Crystal	Space group	System	Theory	Result
ordered In0.75Al0.25P	P-43m	-	DFT (r2SCAN)	heat capacity per unit mass at 300 K 0.358 kJ/(kg K)
MgZnSi2As4	I-4	holes	HSE06 + SOC	thermoelectric power (TEP) at 300 K with doping of 1e+18 per cubic centimetre 392 μV/K; thermoelectric power (TEP) at 300 K with doping of 1e+19 per cubic centimetre 220 μV/K; thermoelectric power (TEP) at 300 K with doping of 1e+20 per cubic centimetre 116 μV/K; thermoelectric power (TEP) at 300 K with doping of 1e+21 per cubic centimetre 47 μV/K
Au2ZnO4	I4_1/amd	temperature: 300 K	DFT (r2SCAN)	median group velocity of heat-carrying phonons along the direction of lowest thermal conductivity 1.1 km/s; median τph (heat carriers, lowest-κ direction) 25 ps
PtZnLa2O6	R-3	-	DFT (r2SCAN)	ω_max 675 cm⁻¹; highest LO phonon frequency at Γ 664 cm⁻¹; average phonon frequency 297 cm⁻¹; equivalent Debye temperature for the first phonon frequency moment 571 K; max. phononic bandgap width 45 cm⁻¹; vibrational zero-point energy 55.3 meV/atom